Calculated properties

monoclinic HfO2 (P21/c), C on O's site next to In on Hf's site, charge 0, spin 1/2, on the O site with 3 Hf at a mean 2.08 Å, about C1 symmetry, nucleus: O with 3 Hf at 2.13 to 2.18 Å and 1 In at 2.42 Å, 2.87 Å from the atom with the most spin; DD-PBE0 on HSE06 geometries; isotropic ¹⁷O hyperfine coupling a: -5.29 MHz; axial ¹⁷O hyperfine coupling b (A∥ = a + 2b): -2.72 MHz; net spin on the atom (in its Voronoi cell): 0.018 electrons
N diffusing outward at the Rh(100) surface, the most weakly bound atom of an adsorbed layer of 10.4 N atoms/nm² (6 per cell), with the others left on the surface, from its most stable site 2.15 to 4.3 Å deep to that up to 2.15 Å deep; RPBE on rescaled rev-vdW-DF2 geometries (remark: not checked against measurements; a whole plane shifted sideways, so it may depend on the slab's size); overall barrier (without zero-point energy): 0.69 eV
MgO(100) clean surface, reaction TiCl4 → TiCl3* + Cl* (dissociative adsorption), 1.41 nm² cell; r2SCAN+rVV10 (remark: the saddle covers only part of the step); Bader charge of the reacting Mg atom at the transition state: 1.75 e; Bader charge of the reacting O atom at the transition state: -1.50 e; Bader charge of the reacting Ti atom at the transition state: 2.10 e; Bader charge of the reacting Cl atom at the transition state: -0.63 e
V_O–NH complex near the o-Hf0.5Zr0.5O2(100)/a-Al2O3 interface, 0.0 Å into the amorphous Al2O3 from interface 1; HSE06 hybrid DFT (remark: one site in one model); net spin moment (charge state 0): 0.00 μB
c-SrTiO3:Si (Pm-3m) with Si_Ti on 12.5% of Ti sites, 2.1×10²¹ cm⁻³, periodic array of neutral dopants, at the undoped r2SCAN lattice, no spin-orbit coupling; HSE06 on r2SCAN geometries (remark: not checked against measurements); shift on doping of the lowest level into which the valence band edge splits: -0.002 eV; spectral weight of the lowest level into which the valence band edge splits: 21 %; shift on doping of the second-lowest level into which the valence band edge splits: 0.151 eV; spectral weight of the second-lowest level into which the valence band edge splits: 78 %
clean InSb (110) facet, reaction GaCl3(g) → GaCl2* + Cl* (dissociative adsorption; GaCl2 goes to the Sb atom and Cl to the In atom) at two bonded surface atoms (bare In and bare Sb), 1.80 nm² cell; RPBE//r2SCAN+rVV10 (remark: r2SCAN+rVV10 missed its lab check on barriers); activation barrier (from the adsorbed state): 0.66 eV; transition-state energy (relative to the separated reactants): -0.34 eV; reverse barrier: 0.22 eV
quartz-type GeO2, V_O defect, net spin 1 μB at charge +1 and 0 μB at charge 0, in a metastable form at charge 0; HSE06 + one-dimensional multiphonon theory (remark: one charge is never the lowest (negative U); near or past the s-wave limit, so it only shows fast capture; such values missed their lab check badly, and real capture can be far faster); direct multiphonon capture cross-section at 300 K (electron capture at charge +1): 2.5e-13 cm²; direct multiphonon capture cross-section at 150 K (electron capture at charge +1): 2.5e-13 cm²; direct multiphonon capture cross-section at 450 K (electron capture at charge +1): 2.7e-13 cm²; direct multiphonon capture coefficient at 300 K (electron capture at charge +1): 4.5e-06 cm³/s; activation energy of the capture cross-section near 300 K (electron capture at charge +1): 0.00 eV
Si32C16O48H32 supercell representing OSG (SiCOH) with one CH2 bridge per three oxygen bridges, reaction Si-C + HBr → Si-Br + H-C of one molecule with one Si-C bond, at one 1.87 Å bond picked for a low transition state, with the attacked Si bonded to 2 O and 2 C, and the leaving C to 2 H and 2 Si at angles of 109°, 110° and 111° to the bond; r2SCAN+rVV10 (remark: the glass is a bond-switching model); computed gap of the cell at Γ (before the molecule comes): 5.50 eV; computed gap of the cell at Γ (with the molecule beside it, before it reacts): 5.57 eV; computed gap of the cell at Γ (in the product): 5.47 eV
amorphous SiO2 with 1.4 free OH per nm², ligand transfer O* + SOF2 → O-SOF* + F*, which hands F to a top Si atom (originally bonded to 4 O), 1.45 nm² cell; rev-vdW-DF2//r2SCAN+rVV10 (remark: not checked against measurements; one patch of a glass that a learned potential made; the site is in a strained three-membered ring; the surface is metastable, as it has a lower form); activation barrier (from the adsorbed state): 1.19 eV; transition-state energy (relative to the separated reactants): 0.79 eV; reverse barrier: 2.42 eV; overall barrier (largest rise from any state to a later one): 1.19 eV
a-InGaZnO (In:Ga:Zn = 2:1:2), Zn atom (neighbours O at 1.92, 1.95 and 2.00 Å; H at 1.64 Å; nearest metal Zn at 2.73 Å; 1.64 Å from the defect) at an O vacancy holding one H (charge 0; as H on metal; the missing O was bonded to 1 In and 3 Zn; nearest metals Zn at 1.8 Å, Zn at 2.3 Å, Zn at 2.3 Å, In at 3.1 Å and Zn at 3.6 Å); r2SCAN meta-GGA (remark: not checked against measurements; a learned potential made the glass; the isotropic part lacks core polarization; this form is never the stable one in HSE06); isotropic ⁶⁷Zn hyperfine coupling: 24.8 MHz; principal ⁶⁷Zn hyperfine value (smallest in size): 22.5 MHz; principal ⁶⁷Zn hyperfine value (middle in size): 23.8 MHz; principal ⁶⁷Zn hyperfine value (largest in size): 28.1 MHz
cubic BeSe (F-43m), in tension along [100], other stresses relaxed; r2SCAN meta-GGA; transverse strain (along [010], at 15% tensile strain): -2.9 %; transverse strain (along [010], at 17.5% tensile strain): -3.2 %; transverse strain (along [010], at 20% tensile strain): -3.4 %; transverse strain (along [010], at 22.5% tensile strain): -3.6 %; transverse strain (along [010], at 25% tensile strain): -3.7 %; transverse strain (along [010], at 27.5% tensile strain): -3.8 %
amorphous oxide of In and Ga in the atomic ratio 1:5, O atom (bonded to 3 Ga; 2.43 Å from the defect) at an O vacancy with one H 3.2 Å away (charge -1; as H on metal; the missing O was bonded to 3 Ga; the metals nearest to the vacant site are Ga at 1.6 Å, In at 1.8 Å, Ga at 2.1 Å, Ga at 3.1 Å and Ga at 3.4 Å); r2SCAN meta-GGA (remark: not checked against measurements; a learned potential made the glass; metals trap two of the electrons, and in HSE06 such forms are almost never as stable as charge +1; without the cell's charged background, about 0.2 eV higher per unit of positive charge; with the core hole its sign may differ); initial-state O 1s binding-energy shift (relative to its element's mean in the defect-free film): 1.20 eV; initial-state O 1s binding-energy shift (relative to the same atom without the defect): 0.45 eV
Ti-doped GaAs (F-43m, 6.9×10²⁰ cm⁻³, 3.12% of Ga sites substituted), periodic array of neutral dopants, at the undoped r2SCAN lattice, site symmetry -42m, no spin-orbit coupling; LAK on r2SCAN geometries (remark: not checked against measurements; another form is close in energy, and other methods may prefer it); mean energy of the majority-spin Ti d level in the conduction band (above the valence band edge): 1.72 eV; bottom of the majority-spin Ti d level in the conduction band (above the valence band edge): 1.15 eV; top of the majority-spin Ti d level in the conduction band (above the valence band edge): 2.52 eV; filling of the majority-spin Ti d level in the conduction band: 0.0 %; share on Ti of the majority-spin Ti d level in the conduction band: 64 %
reaction Rh(CH2CHCH2)(CO)2* → Rh(CH2CHCH)(CO)2* + H* on Si-terminated MnP-type RhSi(011) (axes b < a < c) precovered with 3.8 N(CH3)2 per nm², 1.58 nm² cell; rev-vdW-DF2 (remark: this method missed its lab check on clean surfaces' barriers); activation barrier from the adsorbed reactant: 1.83 eV; energy of the transition state relative to the gas-phase reactant: -0.32 eV; energy of the transition state less that on the clean surface, both relative to the gas: 1.12 eV
am-Al2O3 with a surface OH concentration of 7.2 per nm², C atom (bonded to 3 H and C; one of 9 alike) of intact adsorbed Ta(NtBu)(NEt2)3, coverage 0.45 per nm²; PBEsol ΔSCF on r2SCAN+rVV10 geometries (remark: not checked against measurements; one small patch, and a learned potential made the glass; the surface is metastable, as it has a lower form; at best metastable, as a reacted form is lower); core-level C 1s binding-energy shift (relative to C bonded to 3 H and C in gaseous Ta(NtBu)(NEt2)3, a mean over 9 such atoms): -0.49 eV
fluorine substituting for oxygen in amorphous InGaZnO4 with a low density of 5.53 g/cm³, at an O site originally bonded to Zn at 1.82 Å, Ga at 1.90 Å, In at 2.21 Å, In at 2.49 Å, Fermi level at the conduction band minimum, against ½F2 and ½O2; HISS (remark: a learned potential made the glass; not checked against measurements; one site in one model); formation energy (charge +1): 0.32 eV
rutile SnO2 (P42/mnm), N_i defect, in the lowest form on its migration path; HSE06 hybrid DFT (remark: a rival form or path lies close; the supercell may bias an open shell's anisotropy; not checked against measurements); lowest principal value of the elastic dipole (positive if it expands the crystal) (charge +1, Fermi level at the valence band top): -2.3 eV; middle principal value of the elastic dipole (positive if it expands the crystal) (charge +1, Fermi level at the valence band top): 15.4 eV; highest principal value of the elastic dipole (positive if it expands the crystal) (charge +1, Fermi level at the valence band top): 25.0 eV
amorphous HfO2 on amorphous SiO2, O atom (bonded to 3 Hf at 2.01 to 2.07 Å; 2.1 Å from the defect's centre; 3.0 Å into the amorphous HfO2 from the interface) at interstitial H (charge -1; 2.9 Å into the amorphous HfO2 from the interface) in a stack; HSE06 hybrid DFT (remark: one small model of the interface; includes a wider rearrangement of the stack); intrinsic-atomic-orbital (IAO) charge of O (ground state): -0.72 e
w-AlN, Be_Al–Sc_Al center, charge +1, spin 1, about C1 symmetry, nucleus: Sc with 4 N at 2.02 to 2.14 Å, part of the defect, 3.77 Å from the atom with the most spin; HSE06 hybrid DFT; net spin on the atom (in its Voronoi cell): 0.063 electrons; net s spin on the atom (in its PAW sphere): 0.005 electrons; net p spin on the atom (in its PAW sphere): 0.024 electrons; net d spin on the atom (in its PAW sphere): 0.058 electrons
Ge grain-boundary diffusion in fcc Au along the Σ5 (310)[001] symmetric tilt boundary; r2SCAN meta-GGA (remark: this method missed its lab check); activation energy in the easiest direction minus the bulk's: -0.07 eV; activation energy in the easiest direction minus the bulk's, plus the segregation energy: -0.62 eV
the aqueous oxidation of the Si-H bond of Si(SiH3)F2-H (a cluster model of silicon) by H2O2 with HCl, 3 further explicit waters, etchant at 1 mol/L, its parts already together, multistep oxidation; LC-ωPBE-D3(BJ)/SMD//B3LYP-D4 (remark: this method missed its lab check); Gibbs energy of the reactant complex relative to the separated reactants (25 °C): 19.4 kJ/mol; Gibbs energy of the intermediate relative to the separated reactants (adduct, 25 °C): 57.2 kJ/mol; Gibbs energy of the second transition state relative to the separated reactants (Si-O forms, H-O forms, Si-H breaks, O-O breaks and H transfer, 25 °C): 120.1 kJ/mol; Gibbs energy of the product complex relative to the separated reactants (25 °C): -452.1 kJ/mol
Li segregated to the coincidence interface between Cu(111) and Ru(0001), one solute atom per 0.72 nm², matched at 13:12 surface cells, rotated by 16.1°, Ru strained by -2.7% and -2.7%; DFT (PBEsol) (remark: not checked against measurements; an idealized interface, with no sites tried inside the Ru); segregation energy from a substitutional site in bulk Cu (negative if bound) (most stable site): -0.13 eV
H interstitial in an amorphous In-Sb mixed oxide (In:Sb = 5:1 by moles of metal), mean over sites; HSE06 hybrid DFT (remark: a learned potential made the glass; not checked against measurements; only 4 of 12 sites gave a value; a larger cell would probably lower r2SCAN's barrier at most sites); lowest single-hop barrier (charge -1, from H on metal to a hydroxyl): 0.71 eV
amorphous oxide of In and Ga in the atomic ratio 2:1, O atom (of a hydroxyl; neighbours Ga at 1.92 Å (which has 4 O), Ga at 2.17 Å (5 O), In at 2.37 Å (6 O); H at 0.994 Å; 0.99 Å from the defect) at interstitial H (charge +1; as a hydroxyl; nearest metals Ga at 2.2 Å, Ga at 2.5 Å, In at 2.7 Å, In at 2.8 Å and Ga at 2.8 Å); LAK with a full core hole on r2SCAN geometries (remark: such values missed their lab check; a learned potential made the glass); shift of the onset of the O K-edge absorption (relative to the same atom without the defect): 1.80 eV; shift of the centroid of the O K-edge absorption (relative to the same atom without the defect): 0.80 eV
3C-SiC (F-43m), Ag_Si defect, 3C polytype, charge -1, spin 1, about C3v symmetry, nucleus: Si with 4 C at 1.81 to 1.90 Å, 3.8 Å from the atom with the most spin, mean of 3 alike; r2SCAN on HSE06 geometries (remark: the isotropic part lacks core polarization); isotropic ²⁹Si hyperfine coupling a: -3.85 MHz; axial ²⁹Si hyperfine coupling b (A∥ = a + 2b): -0.40 MHz
non-crystalline Ta54Ti36N10, melt-quenched, atoms at rest; PBEsol + Kubo-Greenwood (remark: the same calculation in r2SCAN missed its lab check on glasses; a learned potential made the glass); residual resistivity: 139 μΩ cm
bare Pt(111), ordered monolayer of the alcohol C12H26O (R-OH → RO* + ½ H2, R = dodecyl), 5 molecules per nm², 1 per cell; rev-vdW-DF2; number of gauche bonds in the tails: 0 per cell; mean number of bonds to the surface: 1 per molecule; bond length from the molecule's O to the surface's Pt: 2.03 Å
short-circuited Pd(110)/Hf0.5Zr0.5O2(001)/Pd(110) capacitor with a polar Pca2_1 film, 8 cation planes thick, ordered alloy, fcc Pd strained to fit the film, abrupt single-domain model, polarization counted from cubic fluorite; LDA on r2SCAN+rVV10 geometries (remark: the same calculation in HSE06 missed its lab check; an electrode reconstructed); electron barrier (interface that the polarization points away from): 2.18 eV; electron barrier (interface that the polarization points toward): 2.65 eV; hole barrier (interface that the polarization points away from): 1.81 eV; hole barrier (interface that the polarization points toward): 1.33 eV
bare Ru(0001) surface, O atom (bonded to C and Ti) of intact adsorbed Ti(OiPr)4, coverage 0.63 per nm²; PBEsol ΔSCF on r2SCAN+rVV10 geometries (remark: not checked against measurements; a charge-transfer final state, so the main line may lie higher); core-level O 1s binding-energy shift (relative to O bonded to C and Ti in gaseous Ti(OiPr)4, after adding the adsorbate-free surface's work function): 0.15 eV
Si(110) surface with each topmost Si atom bonded to one H atom, etch step H2O2(g) → H2O (near the surface, with no covalent bond to it) + O (on the site's own Si and its neighbour Si), with the surface's Si-Si (the named bond) parted (the first reaction of H2O2 near the Si-Si chain bond of (*Si)(*SiH)Si(OH)2; once the site has reacted with 1 H2O), 1.25 nm² cell; transition-state theory on HSE06-D3(BJ)//r2SCAN+rVV10 with a ωB97M-V cluster correction (remark: r2SCAN+rVV10 missed its lab check on barriers; another bond may react more easily); log10 of the rate of crossing the barrier in s⁻¹ (from the gas at 1 Torr, per free site, 25 °C): -11.1; log10 of the rate of crossing the barrier in s⁻¹ (from the gas at 1 Torr, per free site, 250 °C): -5.7; log10 of the rate of crossing the barrier in s⁻¹ (from the gas at 1 Torr, per free site, 600 °C): -2.6; log10 of the rate constant of crossing the barrier in s⁻¹ (from the adsorbed state, 25 °C): -7.9; log10 of the rate constant of crossing the barrier in s⁻¹ (from the adsorbed state, 250 °C): 0.9; log10 of the rate constant of crossing the barrier in s⁻¹ (from the adsorbed state, 600 °C): 5.6
bare θ-TaN(0001), ending in Ta, ordered monolayer of the phosphonic acid C18H39O3P (R-PO(OH)2 → RPO3H* + ½ H2, R = octadecyl); rev-vdW-DF2 (remark: this kind of calculation missed its lab check; at one density or more, a head's P has sunk onto the metal, so it's no plain phosphonate; at one density or more, a packing that reacted further is lower, so the layer may not last; at one density or more, a proton has passed between the heads, so the equation gives their average form); packing density with the lowest energy per molecule (out of 3.36, 3.84 and 4.48): 3.84 molecules/nm²
wurtzite GaN (P63mc), Al on Ga's site next to interstitial F, charge 0, spin 1/2, about Cs symmetry, nucleus: Al with 1 F at 1.72 Å and 3 N at 1.87 to 1.88 Å, part of the defect, 3.11 Å from the atom with the most spin; r2SCAN on HSE06 geometries (remark: this charge is never the stable one); quadrupole coupling eQVzz/h of ²⁷Al: 17.2 MHz; net spin on the atom (in its Voronoi cell): -0.001 electrons